{"compound": "YVPt6", "space_group": "P4/mmm", "method": "r²SCAN", "enthalpy of formation [eV atom⁻¹]": -0.8}
{"compound": "CsYBeF6", "space_group": "P21/m", "method": "r²SCAN", "effective hole mass along a direction 2° from the a axis [m0]": 7.6, "hole effective mass along b [m0]": 24, "effective mass of holes at 2° to the ab-plane normal [m0]": 38}
{"compound": "CsPb2F5", "space_group": "I4/mmm", "method": "r2SCAN+rVV10", "energy above hull (E_hull) [meV per atom]": 15, "crystal binding energy relative to isolated atoms [eV atom⁻¹]": 4.10, "mass density [g cm⁻³]": 7.17, "formation enthalpy with spin-orbit coupling [eV atom⁻¹]": -2.587}
{"compound": "ZrTiNi2Sn2", "space_group": "Pm", "method": "r²SCAN", "Pugh's ratio B/G": 1.72, "longitudinal speed of sound [km s⁻¹]": 5.61, "transverse elastic wave velocity v_t [km s⁻¹]": 3.21, "mean sound speed [km s⁻¹]": 3.56, "Debye characteristic temperature [K]": 404, "glass limit of κ_lat [W/mK]": 0.97}
{"compound": "SrRuTaO6", "space_group": "P312", "system": "99Ru Mössbauer resonance", "method": "r²SCAN", "Ru isomer shift δ (vs. Ru metal) [mm/s]": 0.02, "quadrupolar coupling constant at the Ru nucleus [mm/s]": -0.01, "principal EFG component V_zz at the Ru site [×10²¹ V/m²]": -0.164, "electric field gradient asymmetry η at the ruthenium nucleus": 0.62}
{"compound": "MgPd9Ga2", "space_group": "P4/mmm", "method": "r²SCAN", "theoretical band gap [eV]": 0.0}
{"compound": "Ta2Ru3Ga", "space_group": "Cmmm", "method": "r²SCAN", "lightness (L*)": 77, "CIELAB a* (+ red, − green)": 1, "b* coordinate in CIELAB colour space": -5, "C*_ab": 5}
{"compound": "potassium difluorophosphate (KPO2F2)", "space_group": "Pnma", "method": "r²SCAN", "hole effective mass along b [m0]": 3.8, "hole effective mass along c [m0]": 10}
{"compound": "CdSb2F8", "space_group": "C2/m", "method": "r2SCAN+rVV10", "density-of-states mass m_d* for holes [m0]": 7.5, "hole effective density of states (Nv) at room temperature [per cm³]": 5.1e+20, "VB1–VB2 splitting [eV]": 0.21}
{"compound": "Y3SbP", "space_group": "Pnma", "method": "r2SCAN+rVV10", "average Y Bader charge [e]": 1.43, "average Sb Bader charge [e]": -2.10, "average P Bader charge [e]": -2.20}
{"compound": "ZrPt9Ga2", "space_group": "P4/mmm", "method": "r²SCAN", "remark": "metallic, and in good metals electrons carry most of the heat", "Pugh's ratio B/G": 2.95, "longitudinal speed of sound [km s⁻¹]": 4.39, "transverse elastic wave velocity v_t [km s⁻¹]": 2.12, "mean sound speed [km s⁻¹]": 2.38, "Debye characteristic temperature [K]": 285, "glass limit of κ_lat [W/mK]": 0.78}
{"compound": "Ti5NbSn2", "space_group": "I4/mmm", "system": "119Sn Mössbauer resonance", "method": "r²SCAN", "tin isomer shift referenced to SnO2 or CaSnO3 [mm/s]": 1.69, "Mössbauer quadrupole splitting of tin [mm/s]": 0.85, "principal EFG component V_zz at the Sn site [×10²¹ V/m²]": -10.3, "electric field gradient asymmetry η at the tin nucleus": 0.07}
{"compound": "BaScF5", "space_group": "Immm", "method": "r²SCAN", "mean atomic volume [Å3/atom]": 19}
{"compound": "LaTe2O5Br", "space_group": "I4/mmm", "method": "r2SCAN+rVV10 shifted to the HSE06 gap", "long-wavelength index of refraction": 2.37, "high-frequency dielectric constant ε_∞": 5.64, "refractive index at 589 nm": 2.48, "static electronic birefringence": 0.203, "birefringence (λ = 589 nm)": 0.233, "Abbe's number": 17}
{"compound": "Y3In", "space_group": "P63/mmc", "method": "r²SCAN", "average Y Bader charge [e]": 0.87, "average In Bader charge [e]": -2.36}
{"compound": "Y(OH)Se", "space_group": "P21/m", "method": "r²SCAN", "energy above hull (E_hull) [meV per atom]": 0.0, "crystal binding energy relative to isolated atoms [eV atom⁻¹]": 5.14, "mass density [g cm⁻³]": 4.58}
{"compound": "Zr4AlSi", "space_group": "P4/mcc", "method": "r²SCAN", "ħω_p (intraband, unscreened) [eV]": 3.41, "minimum unscreened ħω_p over polarizations [eV]": 3.08, "first (lowest) plasmon energy [eV]": 16.89, "solar energy absorption of an opaque layer [%]": 44, "daylight transmittance of a 10 nm film [%]": 25, "bandwidth of hyperbolic dispersion [eV]": 0.00}
{"compound": "SrFeZnP", "space_group": "P4/nmm", "method": "r²SCAN", "magnetic transition temperature from mean-field theory (MFT) [K]": 520, "Weiss temperature [K]": -890, "energy span of the magnon dispersion [meV]": 398, "fastest spin-wave speed [km s⁻¹]": 100}
{"compound": "Ba3Pd2Bi7", "space_group": "Cmmm", "method": "r2SCAN+rVV10", "barium 5p occupation number per atom": 6.0, "normalized first moment of the occupied Ba 5p projected density of states about E_F [eV]": -14.06, "palladium 4d occupation number per atom": 9.4, "normalized first moment of the occupied Pd 4d projected density of states about E_F [eV]": -3.26, "bismuth 6s occupation number per atom": 1.9, "normalized first moment of the occupied Bi 6s projected density of states about E_F [eV]": -10.98}
{"compound": "Mg4AgAu2", "space_group": "R-3m", "method": "r²SCAN", "position of the reflectivity dip [nm]": 490, "reflectance at the local minimum of the reflection spectrum [%]": 61}
{"compound": "ErMoB4", "space_group": "Pbam", "method": "r²SCAN", "VB1–VB2 splitting [eV]": 0.00}
{"compound": "Zn7Al2", "space_group": "P-31m", "method": "r²SCAN", "partial DOS of Zn 3d states at E_F per eV and Zn atom": 0.009, "partial DOS of Al 3p states at E_F per eV and Al atom": 0.28}
{"compound": "K2NaIn3I6", "space_group": "C2/m", "method": "r2SCAN+rVV10", "Na–I nearest-neighbor distance [Å]": 3.14, "In–I nearest-neighbor distance [Å]": 3.37, "K–I nearest-neighbor distance [Å]": 3.43}
{"compound": "Y2Cu4GeSi3", "space_group": "P-4m2", "method": "HSE", "theoretical band gap [eV]": 0.0}